Simulation summary

Crystal  Case  Functional  Remark  Result
clean Si(001)-(2×1)  reaction GeH3CH3(g) → GeH2CH3* + H* (dissociative adsorption) at the two atoms of one dimer (bare Si and bare Si), cell cross-section 2.36 nm² parallel to the surface  transition-state theory on rev-vdW-DF2//r2SCAN+rVV10  r2SCAN+rVV10 missed its lab check on barriers  log10 r (r in s⁻¹ per free site), from the gas phase at 1 Torr and 400 °C 3.1; log10 r (r in s⁻¹ per free site), from the gas phase at 1 Torr and 600 °C 2.8; log10 r (r in s⁻¹ per free site), from the gas phase at 1 Torr and 800 °C 2.7; log10 r (r in s⁻¹ per free site), from the gas phase at 1 Torr and 1000 °C 2.7; log10(k/s⁻¹) from the adsorbed state at 400 °C 9.8; log10(k/s⁻¹) from the adsorbed state at 600 °C 10.4
OH-terminated amorphous SiO2 (4.1 OH nm⁻²)  etch step (*O)2SiF2 + PF3(g) → (*O)SiF3 + *OPF2 (PF3 breaking the Si-O back bond; once the site has reacted with 1 HF), Si site with initial bond lengths Si-F 1.57, 1.58 Å and Si-O 1.60, 1.61 Å, breaking the 1.61 Å bond, 1.45 nm² cell  transition-state theory on RPBE//r2SCAN+rVV10  r2SCAN+rVV10 missed its lab check on barriers; one patch of a glass that a learned potential made; one site of one small amorphous model; the surface is metastable, as it has a lower form  log₁₀ of the barrier-crossing rate (s⁻¹ per free site) from the gas phase at 25 °C and 1 Torr -40.3; log₁₀ of the barrier-crossing rate (s⁻¹ per free site) from the gas phase at 250 °C and 1 Torr -22.7; log₁₀ of the barrier-crossing rate (s⁻¹ per free site) from the gas phase at 600 °C and 1 Torr -13.1
β-phase Si3N4(0001) at coverages of 6.0 NH2 nm⁻² and 6.0 NH nm⁻²  reaction N-SiH2(NEt2)* + N → N-SiH(NEt2)* + NH (hydrogen abstraction by a radical; following N-H* + SiH2(NEt2)2 → N-SiH2(NEt2)* + HNEt2; the grafted Si is bonded to one NH of the surface), calculated in a cell of 1.50 square nanometers  transition-state theory on HSE06-D3(BJ)//r2SCAN+rVV10  not checked against measurements; the products lie above the transition state  log10 of the barrier-crossing rate in s⁻¹ per vacant site from the gas phase at 100 °C and 1 Torr 2.6; log10 of the barrier-crossing rate in s⁻¹ per vacant site from the gas phase at 200 °C and 1 Torr 3.1; log10 of the barrier-crossing rate in s⁻¹ per vacant site from the gas phase at 300 °C and 1 Torr 3.4; log10 of the barrier-crossing rate in s⁻¹ per vacant site from the gas phase at 400 °C and 1 Torr 3.7
H-terminated Si0.5Ge0.5(100)-(2×1) with one H per dimer atom  etch step (*Ge)(*Si)Si(OH)2 + H2O(g) → (*Si)Si(OH)3 + *GeH (H2O breaking the Si-Ge back bond; once the site has reacted with 1 H2O), at the Si that starts bonded to O at 1.64, O at 1.65, Si at 2.36 and Ge at 2.40 Å, whose 2.40 Å bond breaks, 1.22 nm² cell  transition-state theory on RPBE//r2SCAN+rVV10  r2SCAN+rVV10 missed its lab check on barriers; one random arrangement of the alloy  log₁₀ of the barrier-crossing rate (s⁻¹ per free site) from the gas phase at 25 °C and 1 Torr -18.0; log₁₀ of the barrier-crossing rate (s⁻¹ per free site) from the gas phase at 250 °C and 1 Torr -9.6; log₁₀ of the barrier-crossing rate (s⁻¹ per free site) from the gas phase at 600 °C and 1 Torr -5.1; log10(k/s⁻¹) for barrier crossing from the adsorbed state at 25 °C -10.1
clean Ge(001)-(2×1)  reaction H2O(g) → OH* + H* (dissociative adsorption) at neighbouring atoms of two dimers in one row (bare Ge and bare Ge), cell cross-section 2.56 nm² parallel to the surface  transition-state theory on RPBE//r2SCAN+rVV10  r2SCAN+rVV10 missed its lab check on barriers  log10 r (r in s⁻¹ per free site), from the gas phase at 1 Torr and 300 °C -3.4; log10 r (r in s⁻¹ per free site), from the gas phase at 1 Torr and 400 °C -2.6; log10 r (r in s⁻¹ per free site), from the gas phase at 1 Torr and 500 °C -2.0